Compound  Space group  System  Method  Result
Al₂Li  #225  -  r2SCAN  DOS within ~0.2 eV of EF 0.340 states/eV per atom; Fermi-surface average of vF 11.79 10⁵ m/s
CsClF₆  #148  biaxial ε∥ = +0.8%, (0001) plane  PBEsol  calculated direct band gap 3.502 eV
PbIn₂GeTe₂  #8  biaxial ε∥ = +3%, (001) plane  rVV10  energy relative to the unstrained structure 11.70 meV per atom; mean biaxial stress (tension positive) 1.619 GPa
Si5Ge  P3m1  -  LDA  formation energy per atom 0.01 eV per atom